Simulation summary

* Ti2SnO5 (space group Pmmn, No. 59): r²SCAN net magnetization 0.00 Bohr magnetons per atom
* BaIn4Te (space group Cmmm, No. 65): a learned potential, on a structure that the potential relaxed and DFT didn't MLIP-relaxed volume (no DFT relaxation) 31.62 Å³/atom, formation energy from a machine-learning potential on its own relaxed structure without DFT relaxation -0.638 eV per atom, machine-learned force field energy above the hull of competing phases (MLFF-optimised geometry, not optimised by DFT) 60 meV per atom
* Ba2HfTiO6 (space group Fm-3m): r²SCAN frequency of the most intense Raman mode above 50 cm⁻¹ 786 cm-1, absolute Raman efficiency of the dominant line at wavenumbers greater than 50 cm⁻¹ 61.5 10⁻⁹ per cm and steradian, total Raman scattering efficiency above 50 cm⁻¹ (excluding LO modes) 101.9 10⁻⁹ per cm and steradian, area fraction of the most intense Raman band among all bands above 50 cm⁻¹ (excluding longitudinal modes) 60 %, maximum zone-center phonon frequency without the nonanalytic correction 786 cm-1
* CaMg2GaN3 (space group Cm, No. 8): r²SCAN theoretical band gap 1.25 eV
* ScOF (space group Pca21, No. 29): r²SCAN density 3.95 g/cm³, formation energy ΔEcp relative to the most competing phases 17 meV per atom, cohesive energy 6.64 eV per atom
* calcite-type InBO3: an optimally tuned hybrid (PBE-based) tuned short-range Fock exchange fraction α 29.6 %, WF spread Ω for the orbital used to tune the hybrid 0.89 Å²
* LiBeAs (space group Pnma, No. 62): HSE06+D3 theoretical Eg^dir 2.21 eV, density 3.92 g/cm³, formation energy ΔEcp relative to the most competing phases 5 meV per atom; vs experiment: LiBeAs (ZrSiS type, P4/nmm): density = 3.41 g/cm³ (single crystal)
* K3BaVS5 (space group P63mc): r²SCAN+rVV10 cell volume per atom 30.0 Å³/atom
* BaPtP (space group P-6m2, No. 187): r²SCAN, for the best-conducting or the mean polarisation (remark: above a zero of ε1 at 1.02 eV that is too damped to count) lowest plasmon energy (best-conducting or mean polarization) 12.19 eV
* TaV2Os (space group Fm-3m, No. 225): r²SCAN formation energy -0.32 eV per atom
* AgGa4 (space group P4/mmm): r²SCAN+rVV10 cell volume per atom 19.1 Å³/atom
* ZrIrSb (space group F-43m, No. 216): r²SCAN net magnetization 0.00 Bohr magnetons per atom
* ordered K0.5Na0.5MgF3 (space group Amm2, No. 38): r²SCAN cell volume per atom 12.2 Å³/atom
* CuAu-ordered GaAlAs2 (space group P-4m2): r²SCAN+rVV10 (remark: without LO-TO splitting) maximum zone-center phonon frequency (no LO-TO splitting) 378 cm-1
* olivine-type Mg2SnSe4: r²SCAN density 4.52 g/cm³, formation energy ΔEcp relative to the most competing phases 5 meV per atom, cohesive energy 3.42 eV per atom
* LaCd2I7 (space group C2/m, No. 12): HSE06+D3 theoretical Eg^dir 2.80 eV, theoretical band gap with SOC 2.42 eV, density 5.84 g/cm³, formation energy ΔEcp relative to the most competing phases 11 meV per atom
* BiCl2 (space group Ccce): r²SCAN+D4 highest pure quadrupole resonance frequency of bismuth-209 254.3 MHz
* TlCu4Se3 (space group P4/mmm): linear response in r²SCAN EPC constant λ 0.27
* Li3Ge2Cl7 (space group P1, No. 1): GGA-PBEsol static relative permittivity 19.4
* NaZr2H3O3 (space group R3m): r²SCAN+rVV10 static relative permittivity 18.7
* MgIn2SnP4 (space group Pmn21, No. 31): r²SCAN+rVV10 net magnetization 0.00 Bohr magnetons per atom
* Ba3Sr2CaO6 (space group Pmm2, No. 25): r²SCAN density 5.28 g/cm³, formation energy ΔEcp relative to the most competing phases 60 meV per atom, cohesive energy 5.25 eV per atom
* NaGeAs (space group P63mc, No. 186): HSE theoretical Eg^dir 1.16 eV
* ScRh6Ir (space group Fm-3m, No. 225): r²SCAN density 12.51 g/cm³, formation energy ΔEcp relative to the most competing phases -21 meV per atom, cohesive energy 5.86 eV per atom, electronic density of states at the Fermi level N(EF) 0.78 per eV per atom